Computed values

When the clean RuAl(110) surface after uptake of 8.0 H atoms/nm² (1.00 nm² cell) is calculated with r2SCAN+rVV10 (remark: from a provisional projection; r2SCAN+rVV10's magnetism here may be an artefact), the average Ru-Al back-bond ICOHP before surface modification (bonds that stay intact, surface Ru that receives 2 added H) is -1.94 eV and the mean ICOHP per intact Ru–Al back bond in the modified surface, surface Ru carrying 2 added H is -1.77 eV. When the clean AlN(10-10) surface after uptake of 13.0 Cl atoms/nm² (0.93 nm² cell) is calculated with r2SCAN+rVV10 (remark: a rebuilt layer, which a real surface needn't reach; from a provisional projection), the average N-Al back-bond ICOHP before surface modification (bonds that stay intact, surface N that receives 1 added Cl) is -6.81 eV and the mean ICOHP per intact N–Al back bond in the modified surface, surface N carrying 1 added Cl is -5.23 eV. We ran r2SCAN+rVV10 on H-covered Al(110) at a coverage of 4.4 H atoms/nm², starting from the clean surface (0.90 nm² cell) (remark: a rebuilt layer, which a real surface needn't reach; from a provisional projection) and found that its baseline mean ICOHP per surviving Al–Al back bond, prior to modification, surface Al that goes on to bond 1 added H is -2.21 eV and its mean ICOHP of the intact Al–Al back bonds after modification, for surface Al bonded to 1 added H is -2.01 eV. When the clean NiAl(110) surface after uptake of 13.0 Br atoms/nm² (0.92 nm² cell) is calculated with r2SCAN+rVV10 (remark: a rebuilt layer, which a real surface needn't reach; from a provisional projection), the average Ni-Al back-bond ICOHP before surface modification (bonds that stay intact, surface Ni that receives 1 added Br) is -1.55 eV and the mean ICOHP per intact Ni–Al back bond in the modified surface, surface Ni carrying 1 added Br is -1.59 eV. We ran r2SCAN+rVV10 on initially bare amorphous Al2O3, after adsorbing 7.2 HCl per nm² (1.11 nm² cell) (remark: a rebuilt layer, which a real surface needn't reach; from a provisional projection; one patch of a glass that a learned potential made) and found that its average ICOHP per intact O–Al backbond prior to modification, for raised surface O coordinated to 1 added H is -7.73 eV and its ⟨ICOHP⟩ of intact O–Al back bonds after modification (lifted surface O carrying 1 added H) is -5.07 eV.